## Sr₂Au₆Si₃ [R3̄c], no spin
r²SCAN results
volumetric mass density: 11.04 g/cm3
cohesive energy Ec: 3.91 eV/atom
density of states at the Fermi level: 0.41 per eV per atom

## PbCu2O2 [C2/c]
r2SCAN+U+rVV10 results
volumetric mass density: 8.28 g/cm3
formation energy with respect to competing phases: -8 meV per atom

## HfCuSi [Pnma]
r²SCAN results
volumetric mass density: 9.98 g/cm3
formation energy with respect to competing phases: -37 meV per atom
cohesive energy Ec: 5.61 eV/atom
density of states at the Fermi level: 0.39 per eV per atom

## GeNb₂O₆ [C2/c]
r2SCAN+rVV10 results
volumetric mass density: 5.24 g/cm3
formation energy with respect to competing phases: 26 meV per atom
cohesive energy Ec: 6.43 eV/atom